1. amorphous SiO2 with an areal fluorine density of 4.1 atoms/nm², etch step (*O)SiF3 + COF2(g) → *OCOF + SiF4(g) (COF2 breaking the last Si-O back bond; once the site has reacted with 1 HF), Si site, reactant r(Si-F) = 1.56, 1.57, 1.57 Å and r(Si-O) = 1.61 Å, rupture of the 1.61 Å bond, A_cell = 1.45 nm²: HSE06-D3(BJ)//r2SCAN+rVV10 (remark: not checked against measurements; one patch of a glass that a learned potential made; one site of one small amorphous model; the surface is metastable, as it has a lower form) pre-reaction adsorption energy (negative = favorable) -0.19 eV, ΔE_rxn with reactants and products at infinite separation -0.26 eV, overall reaction energy at the best site identified (reactants and products both separated) -0.30 eV, energy of reaction from infinitely separated reactants to surface-bound products prior to desorption -0.66 eV, energy required to desorb the volatile reaction product 0.40 eV
2. Si(100)-(2×1) passivated with one H per dimer atom (two per dimer), etch step (*Si)2SiF2 + HCl(g) → (*Si)SiClF2 + *SiH (HCl breaking the Si-Si back bond; once the site has reacted with 1 HF), cell area 1.18 nm²: RPBE//r2SCAN+rVV10 (remark: not checked against measurements) pre-reaction adsorption energy, negative for a bound state 0.04 eV, ΔE_rxn (separated reactants → product) -0.18 eV